Relaxed structures from a DFT study of VSi2 (P6222); C40 structure, in tension along [10-10]

They can include metastable forms, forms that only their symmetry keeps from distorting, and reference structures, such as a clean host or a free molecule. Many lattices were held, and may come from another functional.

The crystal (VSi2), relaxed in r2SCAN with its tensile strain held at 1% and its other strains free:
{"group": "C222", "cell": {"a": 4.526, "b": 7.927, "c": 6.314}, "sites": [["Si", "4h", 0, 0.3379, 0.5], ["Si", "8l", 0.2439, 0.4187, 0.8335], ["V", "2d", 0, 0, 0.5], ["V", "4k", 0.25, 0.25, 0.1664]]}

The crystal (VSi2), relaxed in r2SCAN with its tensile strain held at 2.5% and its other strains free:
{"group": "C222", "cell": {"a": 4.519, "b": 8.044, "c": 6.299}, "sites": [["Si", "4h", 0, 0.3388, 0.5], ["Si", "8l", 0.244, 0.4185, 0.8339], ["V", "2d", 0, 0, 0.5], ["V", "4k", 0.25, 0.25, 0.166]]}

The crystal (VSi2), relaxed in r2SCAN with its tensile strain held at 5% and its other strains free:
{"group": "C222", "cell": {"a": 4.505, "b": 8.241, "c": 6.278}, "sites": [["Si", "4h", 0, 0.1596, 0.5], ["Si", "8l", 0.2443, 0.082, 0.1657], ["V", "2c", 0, 0.5, 0.5], ["V", "4k", 0.25, 0.25, 0.8348]]}

The crystal (VSi2), relaxed in r2SCAN with its tensile strain held at 7.5% and its other strains free:
{"group": "C222", "cell": {"a": 4.492, "b": 8.437, "c": 6.256}, "sites": [["Si", "4h", 0, 0.1576, 0.5], ["Si", "8l", 0.245, 0.0828, 0.1651], ["V", "2c", 0, 0.5, 0.5], ["V", "4k", 0.25, 0.25, 0.8353]]}

The crystal (VSi2), relaxed in r2SCAN with its tensile strain held at 10% and its other strains free:
{"group": "C222", "cell": {"a": 4.473, "b": 8.633, "c": 6.237}, "sites": [["Si", "4h", 0, 0.3446, 0.5], ["Si", "8l", 0.2459, 0.4159, 0.8355], ["V", "2d", 0, 0, 0.5], ["V", "4k", 0.25, 0.25, 0.1642]]}

The crystal (VSi2), relaxed in r2SCAN with its tensile strain held at 12.5% and its other strains free:
{"group": "C222", "cell": {"a": 4.461, "b": 8.829, "c": 6.212}, "sites": [["Si", "4h", 0, 0.1529, 0.5], ["Si", "8l", 0.2474, 0.0859, 0.1637], ["V", "2c", 0, 0.5, 0.5], ["V", "4k", 0.25, 0.25, 0.8355]]}

The crystal (VSi2), relaxed in r2SCAN with its tensile strain held at 17.5% and its other strains free:
{"group": "C222", "cell": {"a": 4.438, "b": 9.222, "c": 6.147}, "sites": [["Si", "4h", 0, 0.3544, 0.5], ["Si", "8l", 0.2461, 0.0923, 0.8386], ["V", "2d", 0, 0, 0.5], ["V", "4k", 0.25, 0.25, 0.1664]]}

The crystal (VSi2), relaxed in r2SCAN with its tensile strain held at 20% and its other strains free:
{"group": "C222", "cell": {"a": 4.441, "b": 9.418, "c": 6.1}, "sites": [["Si", "4h", 0, 0.14, 0.5], ["Si", "8l", 0.238, 0.4008, 0.1606], ["V", "2c", 0, 0.5, 0.5], ["V", "4k", 0.25, 0.25, 0.8299]]}

The crystal (VSi2), relaxed in r2SCAN with its tensile strain held at 15% and its other strains free:
{"group": "C222", "cell": {"a": 4.446, "b": 9.025, "c": 6.184}, "sites": [["Si", "4h", 0, 0.3506, 0.5], ["Si", "8l", 0.2496, 0.0889, 0.8374], ["V", "2d", 0, 0, 0.5], ["V", "4k", 0.25, 0.25, 0.1651]]}

The crystal (VSi2), relaxed in PBEsol with its tensile strain held at 1% and its other strains free:
{"group": "C222", "cell": {"a": 4.519, "b": 7.915, "c": 6.315}, "sites": [["Si", "4h", 0, 0.1628, 0.5], ["Si", "8l", 0.2449, 0.0817, 0.1665], ["V", "2c", 0, 0.5, 0.5], ["V", "4k", 0.25, 0.25, 0.8336]]}

The crystal (VSi2), relaxed in PBEsol with its tensile strain held at 2.5% and its other strains free:
{"group": "C222", "cell": {"a": 4.511, "b": 8.033, "c": 6.301}, "sites": [["Si", "4h", 0, 0.162, 0.5], ["Si", "8l", 0.245, 0.0819, 0.1661], ["V", "2c", 0, 0.5, 0.5], ["V", "4k", 0.25, 0.25, 0.8341]]}

The crystal (VSi2), relaxed in PBEsol with its tensile strain held at 5% and its other strains free:
{"group": "C222", "cell": {"a": 4.495, "b": 8.229, "c": 6.278}, "sites": [["Si", "4h", 0, 0.1605, 0.5], ["Si", "8l", 0.2454, 0.0825, 0.1656], ["V", "2c", 0, 0.5, 0.5], ["V", "4k", 0.25, 0.25, 0.8349]]}

The crystal (VSi2), relaxed in PBEsol with its tensile strain held at 7.5% and its other strains free:
{"group": "C222", "cell": {"a": 4.481, "b": 8.425, "c": 6.254}, "sites": [["Si", "4h", 0, 0.1587, 0.5], ["Si", "8l", 0.2461, 0.0835, 0.165], ["V", "2c", 0, 0.5, 0.5], ["V", "4k", 0.25, 0.25, 0.8354]]}

The crystal (VSi2), relaxed in PBEsol with its tensile strain held at 10% and its other strains free:
{"group": "C222", "cell": {"a": 4.462, "b": 8.621, "c": 6.234}, "sites": [["Si", "4h", 0, 0.1567, 0.5], ["Si", "8l", 0.2471, 0.085, 0.1645], ["V", "2c", 0, 0.5, 0.5], ["V", "4k", 0.25, 0.25, 0.8361]]}

The crystal (VSi2), relaxed in PBEsol with its tensile strain held at 12.5% and its other strains free:
{"group": "C222", "cell": {"a": 4.445, "b": 8.817, "c": 6.207}, "sites": [["Si", "4h", 0, 0.3455, 0.5], ["Si", "8l", 0.2486, 0.4132, 0.8363], ["V", "2d", 0, 0, 0.5], ["V", "4k", 0.25, 0.25, 0.1642]]}

The crystal (VSi2), relaxed in PBEsol with its tensile strain held at 15% and its other strains free:
{"group": "C222", "cell": {"a": 4.427, "b": 9.013, "c": 6.184}, "sites": [["Si", "4h", 0, 0.1519, 0.5], ["Si", "8l", 0.2492, 0.4107, 0.163], ["V", "2c", 0, 0.5, 0.5], ["V", "4k", 0.25, 0.25, 0.836]]}

The crystal (VSi2), relaxed in PBEsol with its tensile strain held at 20% and its other strains free:
{"group": "C222", "cell": {"a": 4.408, "b": 9.404, "c": 6.106}, "sites": [["Si", "4h", 0, 0.145, 0.5], ["Si", "8l", 0.2413, 0.4035, 0.1613], ["V", "2c", 0, 0.5, 0.5], ["V", "4k", 0.25, 0.25, 0.8332]]}

The crystal (VSi2), relaxed in PBEsol with its tensile strain held at 17.5% and its other strains free:
{"group": "C222", "cell": {"a": 4.417, "b": 9.208, "c": 6.146}, "sites": [["Si", "4h", 0, 0.1485, 0.5], ["Si", "8l", 0.2454, 0.4072, 0.1621], ["V", "2c", 0, 0.5, 0.5], ["V", "4k", 0.25, 0.25, 0.8347]]}

The crystal (VSi2), relaxed in PBEsol with its tensile strain held at 16.2% and its other strains free:
{"group": "C222", "cell": {"a": 4.423, "b": 9.107, "c": 6.164}, "sites": [["Si", "4h", 0, 0.1504, 0.5], ["Si", "8l", 0.2474, 0.409, 0.1626], ["V", "2c", 0, 0.5, 0.5], ["V", "4k", 0.25, 0.25, 0.8354]]}

The crystal (VSi2), relaxed in RPBE with its tensile strain held at 1% and its other strains free:
{"group": "C222", "cell": {"a": 4.583, "b": 8.027, "c": 6.387}, "sites": [["Si", "4h", 0, 0.1622, 0.5], ["Si", "8l", 0.2439, 0.0814, 0.1665], ["V", "2c", 0, 0.5, 0.5], ["V", "4k", 0.25, 0.25, 0.8337]]}

The crystal (VSi2), relaxed in RPBE with its tensile strain held at 2.5% and its other strains free:
{"group": "C222", "cell": {"a": 4.576, "b": 8.146, "c": 6.372}, "sites": [["Si", "4h", 0, 0.1614, 0.5], ["Si", "8l", 0.2441, 0.0815, 0.1662], ["V", "2c", 0, 0.5, 0.5], ["V", "4k", 0.25, 0.25, 0.8341]]}

The crystal (VSi2), relaxed in RPBE with its tensile strain held at 5% and its other strains free:
{"group": "C222", "cell": {"a": 4.561, "b": 8.345, "c": 6.35}, "sites": [["Si", "4h", 0, 0.3402, 0.5], ["Si", "8l", 0.2445, 0.4179, 0.8343], ["V", "2d", 0, 0, 0.5], ["V", "4k", 0.25, 0.25, 0.1651]]}

The crystal (VSi2), relaxed in RPBE with its tensile strain held at 7.5% and its other strains free:
{"group": "C222", "cell": {"a": 4.546, "b": 8.544, "c": 6.327}, "sites": [["Si", "4h", 0, 0.158, 0.5], ["Si", "8l", 0.2452, 0.083, 0.1652], ["V", "2c", 0, 0.5, 0.5], ["V", "4k", 0.25, 0.25, 0.8355]]}

The crystal (VSi2), relaxed in RPBE with its tensile strain held at 10% and its other strains free:
{"group": "C222", "cell": {"a": 4.529, "b": 8.743, "c": 6.306}, "sites": [["Si", "4h", 0, 0.1559, 0.5], ["Si", "8l", 0.2462, 0.0844, 0.1647], ["V", "2c", 0, 0.5, 0.5], ["V", "4k", 0.25, 0.25, 0.8359]]}

The crystal (VSi2), relaxed in RPBE with its tensile strain held at 12.5% and its other strains free:
{"group": "C222", "cell": {"a": 4.511, "b": 8.941, "c": 6.282}, "sites": [["Si", "4h", 0, 0.1535, 0.5], ["Si", "8l", 0.2477, 0.0863, 0.164], ["V", "2c", 0, 0.5, 0.5], ["V", "4k", 0.25, 0.25, 0.8358]]}

The crystal (VSi2), relaxed in RPBE with its tensile strain held at 17.5% and its other strains free:
{"group": "C222", "cell": {"a": 4.487, "b": 9.339, "c": 6.215}, "sites": [["Si", "4h", 0, 0.1466, 0.5], ["Si", "8l", 0.2454, 0.4072, 0.162], ["V", "2c", 0, 0.5, 0.5], ["V", "4k", 0.25, 0.25, 0.8341]]}

The crystal (VSi2), relaxed in RPBE with its tensile strain held at 20% and its other strains free:
{"group": "C222", "cell": {"a": 4.486, "b": 9.537, "c": 6.167}, "sites": [["Si", "4h", 0, 0.1416, 0.5], ["Si", "8l", 0.239, 0.4019, 0.1611], ["V", "2c", 0, 0.5, 0.5], ["V", "4k", 0.25, 0.25, 0.8313]]}

The crystal (VSi2), relaxed in RPBE with its tensile strain held at 15% and its other strains free:
{"group": "C222", "cell": {"a": 4.497, "b": 9.14, "c": 6.252}, "sites": [["Si", "4h", 0, 0.1504, 0.5], ["Si", "8l", 0.2496, 0.4108, 0.1631], ["V", "2c", 0, 0.5, 0.5], ["V", "4k", 0.25, 0.25, 0.8353]]}
